Task: estimate the r2SCAN meta-GGA result for the bcc Mo Σ13 (510)[001] symmetric tilt grain boundary containing Cl (Mo substitutional site, 0.8 Å off the boundary plane, 1 solute/0.76 nm²) (remark: this method missed its lab check; the solute relaxes over 1 Å off that site).
Answer: segregation energy from substitutional solution in bulk molybdenum (negative when the solute is bound) -2.56 eV